Formula & Symmetry & Theory & Result \\
\hline
AuCl$_2$Cs & No. 194 & r2SCAN+rVV10 & CBM effective mass 0.84 m_0 \\
Al$_2$Co$_2$Ir$_2$MnZr & No. 115 & r²SCAN & ω$_p$ 2.13 eV; square root of the mean-square Fermi velocity 3.63 ×10⁵ m/s; resistivity–mean free path product (ρλ) 41.4 ×10⁻¹⁶ Ω m²; plasma frequency along the direction where it is lowest 1.67 eV; Drude plasma energy (maximum over directions) 2.33 eV; product of bulk resistivity and mean free path (ρ$_{0λ}$) along the optimal axis 35.4 ×10⁻¹⁶ Ω m² \\
MnRbSe$_2$ & No. 119 & r2SCAN+rVV10 & minimum manganese–selenium bond distance d$_{min}$ 2.45 angstrom; minimum rubidium–selenium bond distance d$_{min}$ 3.50 angstrom \\
Ba$_4$O$_9$Pd$_3$ & No. 1 & r²SCAN & occupation n_5p per Ba atom 5.9; occupied Ba 5p band center relative to the valence band maximum -11.36 eV; occupation n_4d per Pd atom 8.1; occupied Pd 4d band center relative to the valence band maximum -3.30 eV; occupation n_2p per O atom 5.1; occupied O 2p band center relative to the valence band maximum -2.72 eV \\